1. MgBeZn$_2$O$_4$(1 0 0) (space group I-42m), t$_{film}$ = 11.0 Å: BEEF-vdW (remark: doubtful: it includes the strain energy of another functional's geometry) surface energy 2.6 J/m2
2. Sc$_5$RhGa$_4$(1 1 0) (space group P4/mmm), t$_{film}$ = 9.3 Å: PET-OMat-S (machine-learned potential) surface energy 1.2 J/m2
3. Hf$_2$PdH$_2$(1 0 1) (space group I4/mmm), t$_{film}$ = 6.1 Å: rMS-RPBEl (remark: doubtful: it includes the strain energy of another functional's geometry) surface energy 1.9 J/m2
4. Sc$_6$RuGe$_2$(10-10) (space group P-62m), t$_{film}$ = 6.2 Å: DFT (r2SCAN) surface energy 1.3 J/m2
5. Ti$_5$V$_3$C$_2$N$_2$(0 1 0) (space group Cm), t$_{film}$ = 10.2 Å: DFT-LDA (remark: doubtful: it includes the strain energy of another functional's geometry) surface energy 3.0 J/m2
6. Cd4HgSeTe4 (space group Imm2), (010) surface, 11.4 Å film: DFT (PBEsol) surface energy 0.3 J/m2
7. Cr$_4$Ru(1 0 0) (space group I4/m), t$_{film}$ = 6.4 Å: hybrid DFT (HSE06) (remark: doubtful: it includes the strain energy of another functional's geometry) surface energy 3.3 J/m2
8. Y$_2$HfO$_5$(0 0 1) (space group Cmcm), t$_{film}$ = 5.4 Å: DFT (r2SCAN) surface energy 1.5 J/m2
9. LaGaAl3 (space group I4mm), (100) surface, 6.4 Å film: r2SCAN+rVV10+SOC (remark: doubtful: it includes the strain energy of another functional's geometry) surface energy 1.1 J/m2
10. Sc$_5$SnTe$_5$(1 0 0) (space group C2/m), t$_{film}$ = 6.1 Å: DFT (PBEsol) surface energy 1.1 J/m2
11. Ca$_2$AgCu$_2$(0 1 0) (space group C2/c), t$_{film}$ = 8.4 Å: DFT-LDA (remark: doubtful: it includes the strain energy of another functional's geometry) surface energy 0.9 J/m2
12. Cs$_3$Ag$_2$Cl$_3$Br$_2$(1 0 0) (space group I4/mmm), t$_{film}$ = 10.2 Å: hybrid DFT (HSE06) surface energy 0.1 J/m2
13. MgCuAs(10-10) (space group P6$_3$mc), t$_{film}$ = 7.1 Å: PET-OMat-S (machine-learned potential) surface energy 0.9 J/m2
14. CuSnBiSe$_3$(0 0 1) (space group P2$_1$/m), t$_{film}$ = 8.8 Å: hybrid DFT (HSE06) surface energy 0.1 J/m2
15. ZrPd2O6 (space group P-31m), (11-20) surface, 10.2 Å film: hybrid DFT (HSE06) surface energy 1.7 J/m2
16. Ba$_2$CuZn(11-20) (space group R3m), t$_{film}$ = 8.9 Å: vdW-DF (remark: doubtful: it includes the strain energy of another functional's geometry) surface energy 0.7 J/m2